Simulation summary

r2SCAN with semicore states run on underdense amorphous InGaZnO4 of density 5.24 g/cm³, Zn atom (bonded to 4 O at 1.94 to 2.18 Å), defect-free, quenched sample 8 (remark: such values missed their lab check; a learned potential made the glass) finished: quadrupole coupling C_Q of ⁶⁷Zn = 35.3 MHz
r2SCAN+rVV10 run on densified non-crystalline SiO2, one HCl molecule, at one cell's lowest site, centred 2.78 Å from the nearest atom of the undisturbed glass, closest contact H to O 1.84 Å, at rest (remark: the glass is a bond-switching model; for the intact gas, which may also react with the glass) finished: harmonic wavenumber of the guest with the glass held still (highest mode) = 2760 cm-1, harmonic wavenumber of the guest with the glass held still (2nd highest mode) = 460 cm-1, harmonic wavenumber of the guest with the glass held still (3rd highest mode) = 320 cm-1, harmonic wavenumber of the guest with the glass held still (4th highest mode) = 200 cm-1, harmonic wavenumber of the guest with the glass held still (5th highest mode) = 130 cm-1, harmonic wavenumber of the guest with the glass held still (6th highest mode) = 100 cm-1
rev-vdW-DF2 run on reaction Al(hfac)(CH3)2* → Al(hfac)(CH3)* + CH3* on Ru(0001), hfac: hexafluoroacetylacetonate (remark: this method puts whole depositions too far uphill) finished: reaction energy (each species adsorbed separately) = -0.87 eV
r²SCAN run on monoclinic hafnia (space group No. 14), decohesion between adjacent (001) planes, baddeleyite structure, axes a < b < c, β = 100°, cut between atomic planes 0.21 Å apart, with O outermost on both sides finished: density of broken bonds = 34.0 per nm², longitudinal elastic stiffness along the plane's normal = 283 GPa
r2SCAN+rVV10 run on AlMe2Cl adsorbed on chlorinated α-Al2O3(0001), with 5.1 terminal Cl and 5.1 bridging OH per nm², coverage 0.73 per nm², intact finished: net Bader charge on the adsorbate = 0.05 e, vacuum level shift on adsorption = -0.56 eV